Computed values

* reaction H2* → 2 H* on Mo(110) precovered with 1.1 PhEt per nm², 1.75 nm² cell, PhEt: ethylbenzene: harmonic transition-state theory on RPBE//rev-vdW-DF2 (remark: it may split as it lands) base-10 logarithm of the forward reaction rate constant in s⁻¹ at 200 °C 12.7, base-10 logarithm of the forward reaction rate constant in s⁻¹ at 300 °C 12.8, base-10 logarithm of the forward reaction rate constant in s⁻¹ at 400 °C 12.8
* elementary step HCOOH* + * → COOH* + H* on Rh(111): harmonic transition-state theory on optB88-vdW//rev-vdW-DF2 (remark: the same calculation in rev-vdW-DF2 missed its lab check on barriers; the saddle is mainly another motion than the bond's breaking) base-10 logarithm of the forward reaction rate constant in s⁻¹ at 200 °C 7.8, base-10 logarithm of the forward reaction rate constant in s⁻¹ at 300 °C 8.7, base-10 logarithm of the forward reaction rate constant in s⁻¹ at 400 °C 9.3, common logarithm of the rate constant of the back reaction in s⁻¹ per site, at 300 °C and unit coverages 4.0, log10 of the fraction of gas-phase collisions with the surface that lead to reaction at 300 °C -1.3
* N–O bond scission of NO* to N* + O* over Ru(10-11): harmonic transition-state theory on rev-vdW-DF2 (remark: this method missed its lab check on barriers) base-10 logarithm of the forward reaction rate constant in s⁻¹ at 200 °C 11.8, base-10 logarithm of the forward reaction rate constant in s⁻¹ at 300 °C 12.0, base-10 logarithm of the forward reaction rate constant in s⁻¹ at 400 °C 12.2, common logarithm of the rate constant of the back reaction in s⁻¹ per site, at 300 °C and unit coverages -7.8
* elementary step CF4* + * → CF3* + F* on Ir(111): harmonic transition-state theory on RPBE//rev-vdW-DF2 base-10 logarithm of the forward reaction rate constant in s⁻¹ at 200 °C -9.8, base-10 logarithm of the forward reaction rate constant in s⁻¹ at 300 °C -5.8, base-10 logarithm of the forward reaction rate constant in s⁻¹ at 400 °C -3.0, common logarithm of the rate constant of the back reaction in s⁻¹ per site, at 300 °C and unit coverages -2.8, log10 of the fraction of gas-phase collisions with the surface that lead to reaction at 300 °C -21.5